Calculated properties

PET-OMAD-S (machine-learned potential) gives Te_S in tetragonal ordered ZnS0.5Se0.5 [P-4m2] (1 of 8 replaced) a substitution energy of 1.0 eV.

GGA-PBE predicts that Cl_O (next to 2 Ta and 1 W) in tetragonal WTaO4 [P-42_1m] (1 of 16 replaced) has a substitution energy of 3.5 eV.

PBE+D3(BJ) predicts that Au_Zn in chalcopyrite ZnSnP2 (1 of 8 replaced) (remark: doubtful: it includes the strain energy of another functional's geometry) has a substitution energy of 1.1 eV.

WC gives Ga substituting for Al in zinc-blende AlAs [F-43m] (1 in 27) (remark: doubtful: it includes the strain energy of another functional's geometry) a substitution energy of 0.3 eV.

DFT-LDA predicts that Zn substituting for Ga in Al3GaN4 [Pm-3m] (1 in 4) (remark: doubtful: it includes the strain energy of another functional's geometry) has a substitution energy of 1.6 eV.

GGA-PBEsol predicts that Bi substituting for Si (site 2 of 3) in Sn2Si3C5 [R3m] (1 in 9) has a substitution energy of 3.7 eV.

PET-OMat-S (machine-learned potential) predicts that Cr_W in hexagonal WVS4 [P-6m2] (1 of 4 replaced) (remark: doubtful: it includes the strain energy of another functional's geometry) has a substitution energy of 0.6 eV.

WC predicts that Sn substituting for Mg in Ca2Mg3In [R-3m] (1 in 12) (remark: doubtful: it includes the strain energy of another functional's geometry) has a substitution energy of -1.0 eV.

GGA-PBEsol gives Cu_Hg in tetragonal ordered Hg0.25Zn0.75S [P-4m2] ((001) biaxial strain ε_∥ = +1.2% (ordered-cell indexing), 1 of 4 sublattice sites) a substitution energy of 0.3 eV.

GGA-PBEsol gives Ga_Si (site 2 of 2) in tetragonal HfSnSi2O8 [I-4m2] (1 of 6 replaced) a substitution energy of 5.5 eV.

LAK gives Al_Zn in cubic ordered Mg0.75Zn0.25O [Pm-3m] (1 of 4 replaced) (remark: doubtful: it includes the strain energy of another functional's geometry) a substitution energy of -0.7 eV.

SevenNet-l3i5+D3(BJ) (machine-learned potential) gives Br_Se (site 2 of 2) in trigonal ordered AlTe0.25Se0.5S0.25 [P3m1] (1 of 8 replaced) a substitution energy of -0.1 eV.

PET-OMat-S (machine-learned potential) predicts that Al substituting for Si in CsCl-type RuSi [Pm-3m] (1 in 16) has a substitution energy of -0.6 eV.

MACE-MPA-0 (machine-learned potential) gives Ag_Pb (next to 6 Te) in trigonal Pb2MgSeTe2 [P3m1] (1 of 8 replaced) a substitution energy of 0.8 eV.

r²SCAN+D3(BJ) gives Lu_La (site 2 of 2) in cubic La2O3 (1 of 16 replaced) a substitution energy of -0.1 eV.

PET-OMat-S+D3(BJ) (machine-learned potential) gives As_S (next to 1 Cd and 3 Mg) in trigonal Cd2MgS3 [P3m1] (1 of 12 replaced) a substitution energy of 3.2 eV.

PET-OMat-S (machine-learned potential) predicts that C substituting for Ge in Ge [Ia-3] (1 in 32) has a substitution energy of 2.3 eV.

PET-OMat-S (machine-learned potential) predicts that Si_P in orthorhombic Y2PF3 [Cmmm] (1 of 4 replaced) has a substitution energy of 2.5 eV.

PBEsol+D3(BJ) gives I substituting for Te in K2Te [Fm-3m] (1 in 8) (remark: doubtful: it includes the strain energy of another functional's geometry) a substitution energy of 0.2 eV.

MACE-MPA-0 (machine-learned potential) gives S_N (next to 3 Hf and 3 Zr) in rhombohedral Hf2Zr2CN3 [R3m] (1 of 12 replaced) a substitution energy of 2.3 eV.

GGA-PBE predicts that Zr substituting for Nb in Li2TaNbO6 [R3] (1 in 4) has a substitution energy of 0.9 eV.

PBE+D3(BJ) gives Cl_I (next to 3 Mn) in rhombohedral PbMnI4 [R-3m] (1 of 16 replaced) a substitution energy of -0.4 eV.

SevenNet-l3i5 (machine-learned potential) gives Hf_Sb in a sheet of GeBiSbTe4 (1 of 4 replaced) a substitution energy of -1.4 eV.

GGA-PBEsol gives Bi_Hf in trigonal HfZr2S6 [P-3m1] (1 of 4 replaced) (remark: doubtful: it includes the strain energy of another functional's geometry) a substitution energy of 5.4 eV.

GGA-PBEsol predicts that Au_Pd in orthorhombic PdNiZn2 [Pmmm] (1 of 8 replaced) (remark: doubtful: it includes the strain energy of another functional's geometry) has a substitution energy of 0.8 eV.

optB88-vdW gives Bi_Te (site 2 of 3) in trigonal ordered PtTe1.75S0.25 [P3] (1 of 21 replaced) (remark: doubtful: it includes the strain energy of another functional's geometry) a substitution energy of 0.0 eV.

MACE-MPA-0 (machine-learned potential) predicts that P_Te (3-fold site) in pilsenite (Bi4Te3) (1 of 12 replaced) (remark: doubtful: it includes the strain energy of another functional's geometry) has a substitution energy of 0.9 eV.

MACE-MPA-0 (machine-learned potential) gives Sn_Ga in tetragonal Fe3Ga [P4/mmm] (doped at 1 in 8, biaxially strained by -0.75% in the (001) plane) a substitution energy of 1.0 eV.

GGA-PBEsol gives Sr substituting for K in KO3Cl phase II [R3m] (1 in 7) a substitution energy of 0.5 eV.

MACE-MPA-0 (machine-learned potential) predicts that Si substituting for Sb in Al4P2AsSb [R3m] (1 in 4) has a substitution energy of 0.6 eV.

r²SCAN+rVV10 predicts that Zn_Ir in orthorhombic RuIr2NiSi8 [Cmmm] (1 of 4 replaced) has a substitution energy of 2.6 eV.

PET-OMAD-S (machine-learned potential) gives Zn_Al (next to 8 Al, 3 Mo and 1 Ti) in monoclinic TiMoAl6 [C2/m] (1 of 18 replaced) a substitution energy of 0.0 eV.